Calculations on Rh3Bi2S2 [C2/m] (r2SCAN structure, axes c < b < a) with r2SCAN + SOC + Boltzmann transport with a constant relaxation time (remark: the same calculation in r2SCAN missed its lab check on Hall coefficients for a constant mean free path; a component's sign depends on the scattering that is assumed; so anisotropic that a polycrystal's value can lie far from the mean) yield a direction-averaged ordinary low-field Hall coefficient R_H at 295 K (negative for electrons) of -1.12 ×10⁻¹⁰ m³/C.
Calculations on an O atom (bonded to 2 In and 2 Ga; 3.52 Å from the defect) at an O vacancy holding two H (charge +2; as one H on metal and a hydroxyl; the missing O was bonded to 3 In and 1 Zn; nearest metals In at 2.0 Å, Zn at 2.1 Å, In at 2.3 Å, In at 2.7 Å and Ga at 3.1 Å) in amorphous phase of In-Ga-Zn-O with 4:2:3 cation stoichiometry with LAK on r2SCAN geometries (remark: such values missed their lab check; a learned potential made the glass) yield a C_Q(¹⁷O) of 2.95 MHz.
With r2SCAN+rVV10, we obtain for methoxytrimethylsilane adsorbed on clean Mo(110) (surface cell area 1.12 nm²) a shortest distance from the molecule's O to the surface's Mo of 2.32 Å, a max. Δd/d_0 of the molecule's Si-O bonds on adsorption of 3 % and a Q_Bader(adsorbate) of -0.11 e.
Calculations on an O atom (neighbours Ga at 1.80 Å (which has 3 O), Zn at 1.87 Å (4 O), Zn at 1.94 Å (4 O); 1.63 Å from the defect) at an O vacancy (charge +1; the missing O was bonded to 1 Ga and 2 Zn; nearest metals Ga at 1.5 Å, Zn at 2.1 Å, Zn at 2.2 Å, Ga at 2.9 Å and Ga at 3.2 Å) in Ga-Zn-O in the amorphous phase (Ga:Zn at. ratio 1:1) with DFT-r2SCAN (remark: not checked against measurements; a learned potential made the glass; this form is never the stable one in HSE06) yield a ¹⁷O isotropic hyperfine coupling constant of -59.5 MHz, a principal ¹⁷O HFCC (smallest in magnitude) of -46.6 MHz, a ¹⁷O hyperfine coupling A_yy (intermediate-magnitude principal value) of -46.9 MHz and a ¹⁷O hyperfine tensor eigenvalue of greatest magnitude of -85.1 MHz.
With r2SCAN + SOC, we obtain for LuCd2 [P6/mmm] (r2SCAN structure) (remark: the lattice has imaginary phonons at 295 K in one or more functionals) a mean Fermi velocity v_F of 7.91 ×10⁵ m/s.
With r2SCAN with half a core hole, we obtain for an O atom (neighbours Ga at 1.76 Å (which has 3 O), In at 2.08 Å (5 O), Zn at 2.11 Å (4 O); 3.23 Å from the defect) at an O vacancy (charge +2; the missing O was bonded to 2 Ga and 2 Zn; nearest metals Zn at 2.4 Å, Ga at 2.4 Å, Zn at 2.5 Å, Ga at 3.0 Å and Zn at 3.1 Å) in amorphous phase of In-Ga-Zn-O with 1:3:6 cation stoichiometry (broadening width 1 eV, energies corrected to reproduce the experimental peak in ZnO) (remark: not checked against measurements; a learned potential made the glass) an oxygen K-edge photoabsorption cross section at peak 1 of 4 of 0.97 Mb, a X-ray absorption cross-section σ at the 2nd of 4 O K-edge peaks of 0.87 Mb, an absolute height of the 3rd of 4 oxygen K-edge absorption peaks of 0.80 Mb and an O K-edge XAS intensity at the top of peak 4 of 4 (as a cross section) of 0.52 Mb.
Calculations on the reaction Si2H6* → SiH3SiH2* + H* on Si-terminated tetragonal MoSi2(112) precovered with 19.4 Mo per nm² (1.24 nm² cell) with RPBE//rev-vdW-DF2 (remark: the surface itself rearranges; the layer rearranges into a lower form than its reference; an adsorbed state may be short-lived; it may split as it lands; only an estimate, as no saddle converged) yield an E_TS − E_IS, with the adsorbed reactant as initial state of 0.05 eV.
Calculations on interstitial H at the coincidence interface of B20 CoSi(001) with Ta-terminated WC-type TaN(0001) (one solute atom per 1.54 nm², with TaN strained -0.5% and -1.5% to fit a 8:21 surface-cell match at 0° rotation) with DFT-PBEsol (remark: the same calculation in r2SCAN missed its lab check; an idealized interface, with no sites tried inside the TaN; the interface was relaxed in a higher electronic state; the conductor would break within itself first) yield a free-surface minus interface segregation energy per solute atom (Rice-Wang, negative = embrittling), with the solute on the CoSi fracture surface of -0.18 eV.
Calculations on the gas-phase oxidative addition Rh(C2H4)(acac) + SiH4 → RhH(C2H4)(SiH3)(acac) (acac: acetylacetonate) with ωB97X-D3(BJ) (remark: the bond is only partly broken in the product) yield an entropy change of the reaction at 298 K and 1 bar of -148.9 J/(mol K) and a zero-point vibrational energy contribution to the heat of reaction of 11.8 kJ mol⁻¹.
With r2SCAN+rVV10, we obtain for the reaction Ti(NMe2)4 → Ti(NMe2)3* + NMe2* (Ti(NMe2)4 = tetrakis(dimethylamido)titanium) on clean Co(0001) (surface cell area 0.84 nm²) (remark: this method missed its lab check on barriers; crowded by its periodic images; the saddle may be that of another motion) an activation barrier relative to the adsorbed state of 0.55 eV and an E_TS relative to the separated reactants of -1.70 eV.
With DFT-r2SCAN, we obtain for Ca/Ta-codoped ZrO₂ in the antipolar Pbca phase, 3.12 cation% Ca and 6.25 cation% Ta (stress-free, Zr₂₉Ta₂CaO₆₄ SQS supercell, one configuration) (remark: not checked against measurements) a short lattice constant of the pseudocubic cell of 5.042 Å, a middle pseudocubic lattice parameter of 5.098 Å and a longest edge of the pseudocubic cell of 5.266 Å.
Calculations on an H atom (neighbours In at 1.77 Å (which has 4 O), Ga at 2.02 Å (4 O); nearest O at 2.36 and 2.60 Å) at an O vacancy holding two H (charge +1; as two H on metals; the missing O was bonded to 1 In and 3 Zn; nearest metals Zn at 2.0 Å, Zn at 2.1 Å, In at 2.2 Å, Zn at 2.8 Å and Zn at 3.3 Å) in amorphous phase of In-Ga-Zn-O with 3:1:1 cation stoichiometry with DFT-r2SCAN (remark: a learned potential made the glass; the structure isn't a minimum in HSE06; this form is never the stable one in HSE06) yield a s-channel spin population in the atom's projector augmented-wave sphere of 0.039 electrons.